First-principles data

Q: What does DFT-LDA give for Pb4 S1 Sn2 Te5 (P3m1)?
A: The ΔEf is -0.4 eV/atom.

Q: What does PET-OMat-S+D3(BJ) (machine-learned potential) give for Ca3N2 (P63/mmc)?
A: The V/N is 19 Å³ per atom.

Q: What does r2SCAN meta-GGA give for CuGeF6 (P-3) (remark: doubtful)?
A: The calculated density is 4.293 g/cc, the mean NN distance is 1.851 angstrom, the cell length a is 4.950 angstrom and the c-axis length is 13.68 angstrom.

Q: What does BEEF-vdW give for tungsten dinitride (WN2) (R-3m)?
A: The stiffness matrix element C13 is 257.5 GPa, the stiffness matrix element C33 is 400.6 GPa, the stiffness matrix element C44 is 144.4 GPa, the νH is 0.404, the longitudinal wave speed cL in a polycrystal is 5.737 km s⁻¹ and the transverse wave speed cT in a polycrystalline solid is 2.308 km s⁻¹.

Q: What does WC give for YCr2AlO6 (yttrium chromium aluminum oxide) (R3) (remark: doubtful: it includes the strain energy of another functional's geometry)?
A: The ΔEf is -2.8 eV/atom.

Task: estimate the MS2 result for C2 Hf3 S2 Sc1 (P3m1).
Answer: N(E) within ~0.2 eV of EF 0.316 states/eV per atom

Q: What does HSE06 hybrid DFT give for Hf2NiSi2 (hafnium nickel silicide) (C2/m) (ε_biax = +2.4% in the (001) plane)?
A: The theoretical energy band gap is 0.0 eV.

Task: estimate the rev-vdW-DF2 result for Y2Sc2O (yttrium scandium oxide) (P4/mmm) (at 8 gigapascals).
Answer: N(E) within ~0.2 eV of EF 0.991 states/eV per atom